Calculated properties

Within PBE, orthorhombic Hg2SnSe2Te (Imm2, orthorhombic) is found to have a D(E) averaged from about 0.2 eV below to about 0.2 eV above EF of 0.296 states/eV per atom. Within LDA, Co2SnSi (Imm2) (-3% biaxial strain in the (100) plane) is found to have a D(E) averaged from about 0.4 eV below to about 0.4 eV above EF of 0.646 states/eV per atom. Within PBEsol, trigonal tellurium (P3_121, trigonal) (-1.5% uniaxial strain along [11-20]) is found to have a total energy per atom referenced to zero strain of 0.791 meV per atom and a uniaxial stress (+ tensile, − compressive) of -0.512 GPa. hexagonal ordered In0.5Ga0.5Se (P-6m2, hexagonal) was studied in PBEsol+D3(BJ), where its orientationally averaged effective hole mass (harmonic average) equals 0.192 m0. Experimentally, ZnSiN2 (Pna21) has a refractive index of 2.205 (film, at 676.4 nm, along c, TE max guided mode, assumed to be n_z). trigonal zinc silicon nitride (P3m1, trigonal) was studied in PBE (remark: doubtful), where its mean electronic dielectric constant ε∞ equals 6.132 and its static refractive index n(0) averaged over directions equals 2.476. Within LDA, rhombohedral ordered Hg0.5Zn0.5S (R3m, rhombohedral) is found to have a softest optical mode frequency at q = 0 (negative if unstable) of 36.99 cm⁻¹. Within PBE+D3(BJ), trigonal TiSn3S3Se5 (P3m1, trigonal) (remark: doubtful: the gap is so narrow that the bands may be inverted) is found to have a me* of 0.76 m0. Within PBE, tetragonal ordered Ga0.8Al0.2N (I-4m2, tetragonal) is found to have a cell volume per atom of 11.5 A^3/atom.